First-principles data

(diisopropylamino)silane adsorbed on a full inhibitor layer of aniline (bound by aniline → C6H6N* + ½ H2; 1.9 per nm²) on bare Ru(0001) (1.57 nm² cell, gas at 10 Pa) was studied in transition-state theory on rev-vdW-DF2//r2SCAN+rVV10 (remark: not checked against measurements; with estimated vibrations), where its log10 of the equilibrium site occupancy (fraction of sites) by the intact molecule at 250 °C, neglecting reactions equals 0.0.

Within transition-state theory on rev-vdW-DF2//r2SCAN+rVV10, bis(tert-butylimido)bis(dimethylamido)molybdenum adsorbed on a full inhibitor layer of acetic acid (bound by AcOH → C2H3O2* + ½ H2; 5.6 per nm²) on bare TiN(100) slab (1.78 nm² cell, gas at 10 Pa) (remark: not checked against measurements; its electronic state is in doubt; with estimated vibrations) is found to have a log10 of the equilibrium site occupancy (fraction of sites) by the intact molecule at 250 °C, neglecting reactions of -12.1.

(benzene)(1,3-cyclohexadiene)ruthenium adsorbed on a full inhibitor layer of bis(dimethylamino)dimethylsilane (bound by SiMe2(NMe2)2 + H* → SiC4H12N* + C2H7N; 0.7 per nm²) on methylated a-SiO2 slab modeling SiOCH, bearing 2.8 Si-CH3 groups and 1.4 OH groups per nm² (1.45 nm² cell, gas at 10 Pa) was studied in transition-state theory on optB88-vdW//r2SCAN+rVV10 (remark: not checked against measurements; one patch of a glass that a learned potential made; the slab may have a lower form; with estimated vibrations), where its log10 of the equilibrium site occupancy (fraction of sites) by the intact molecule at 250 °C, neglecting reactions equals -6.3.

Within transition-state theory on r2SCAN+rVV10, tricarbonyl(trimethylenemethane)ruthenium adsorbed on amorphous Si3N4 with 4.3 NH2 and 4.3 NH per nm² (1.16 nm² cell, gas at 10 Pa) (remark: not checked against measurements; one patch of a glass that a learned potential made; the slab has a lower form) is found to have a log10 of the equilibrium site occupancy (fraction of sites) by the intact molecule at 250 °C, neglecting reactions of -7.4.

Within transition-state theory on rev-vdW-DF2//r2SCAN+rVV10, bis(cyclopentadienyl)dimethylhafnium adsorbed on a full inhibitor layer of aniline (bound by aniline → C6H6N* + ½ H2; 2.0 per nm²) on clean tungsten (110) surface (1.48 nm² cell, gas at 10 Pa) (remark: not checked against measurements; with estimated vibrations) is found to have a log10 of the equilibrium site occupancy (fraction of sites) by the intact molecule at 250 °C, neglecting reactions of -6.8.

Within transition-state theory on ωB97M-V//r2SCAN+rVV10, bis(cyclopentadienyl)dimethylhafnium adsorbed on a-Al2O3 with a surface OH coverage of 7.2 per nm² (1.11 nm² cell, gas at 10 Pa) (remark: not checked against measurements; includes a surface proton's move; one patch of a glass that a learned potential made; the slab has a lower form) is found to have a log10 of the equilibrium site occupancy (fraction of sites) by the intact molecule at 250 °C, neglecting reactions of -6.5.

Within transition-state theory on rev-vdW-DF2//r2SCAN+rVV10, bis(ethylcyclopentadienyl)ruthenium adsorbed on a full inhibitor layer of butanethiol (bound by BuSH + OH* → C4H9S* + H2O; 3.3 per nm²), less one molecule per cell, on a-HfO2 with a surface OH coverage of 6.7 per nm² (1.19 nm² cell, gas at 10 Pa) (remark: not checked against measurements; one patch of a glass that a learned potential made; with estimated vibrations) is found to have a log10 of the equilibrium site occupancy (fraction of sites) by the intact molecule at 250 °C, neglecting reactions of -5.6.